First-principles data

1. Lu2MoO6 in I-42m: r2SCAN+rVV10 calculated smallest direct gap 3.881 eV
2. K2CaCl4 in C2/m: HSE06 formation energy from the elements -2.29 eV per atom
3. L12 Pd3Ag, under biaxial strain of -0.75% in the (001) plane: LDA calculated VBM–CBM gap 0.00 eV
4. Cu2ZnSiS2Te2 in C2, under biaxial strain of +0.75% in the (001) plane: HSE06 maximum first-shell bond length around silicon 2.172 Å, out-of-plane strain normal to (001) -0.732 %
5. Y3Sc2Ga2N7 in I4/mmm: r2SCAN formation energy from the elements -1.37 eV per atom
6. Ag3SnF7 in Cm: LDA electron band mass 0.45 m_e
7. Ag3Zn in I4/mmm: PET-OMat-S (machine-learned potential) (remark: without LO-TO splitting) maximum zone-center phonon frequency (no LO-TO splitting) 156 1/cm
8. NbFeCoSi in F-43m: r2SCAN bulk elastic modulus 234 GPa
9. 1T-platinum disulfide, under biaxial strain of -1.5% in the (10-10) plane: SCAN+rVV10 calculated smallest direct gap 1.234 eV
10. A15 V3Pt in Pm-3n, +1.5% uniaxial strain along [110]: r2SCAN (remark: without LO-TO splitting) maximum zone-center phonon frequency (no LO-TO splitting) 271 1/cm
11. SrAu2SiSSe3 in P1: r2SCAN volume 26.4 Å^3/atom
12. Rb2Na2HgAs2 in R-3m: LDA calculated smallest direct gap 0.615 eV
13. KGeP in R3m: PBEsol bulk elastic modulus 39 GPa
14. Ga2Al2N3As in P3m1: PET-MAD-S 1.6 (machine-learned potential) (remark: without LO-TO splitting) maximum zone-center phonon frequency (no LO-TO splitting) 705 1/cm
15. Ga2SiTe in I-42d, uniaxially strained by -2% along [001]: r2SCAN average lateral strain 0.631 %
16. Sc2GaAl3N6 in P3m1: PET-MAD-S 1.6 (machine-learned potential) (remark: without LO-TO splitting) maximum zone-center phonon frequency (no LO-TO splitting) 782 1/cm
17. Rb2NaLuF6 in I4/m: PBEsol formation energy from the elements -3.31 eV per atom
18. InSbSe3 in P2_1/m: r2SCAN+D3(BJ) (remark: doubtful: the gap is so narrow that the bands may be crossed or inverted) calculated VBM–CBM gap 0.10 eV; vs expt.: InSbSe3 (α, orthorhombic): band gap = 1.1 eV
19. magnesium molybdate in Cmcm: optPBE-vdW bulk elastic modulus 62 GPa
20. K2TeBr4I2 in I4/m, under biaxial strain of +3% in the (001) plane: HSE06 calculated VBM–CBM gap 2.35 eV
21. yttrium palladium borocarbide in I4/mmm: r2SCAN formation energy from the elements -0.58 eV per atom
22. LiAgTaNbO6 in R3: MACE-MPA-0+D3(BJ) (machine-learned potential) formation energy from the elements -2.41 eV per atom
23. YCuW2O8 in P-1: MACE-MPA-0 (machine-learned potential) (remark: without LO-TO splitting) maximum zone-center phonon frequency (no LO-TO splitting) 849 1/cm
24. delafossite YCuO2 in R-3m: PBEsol volume 15.0 Å^3/atom